BaZnCl2F2 (space group Cmc21) was studied in DFT (r2SCAN), where its formation energy from the elements equals -2.72 eV atom⁻¹.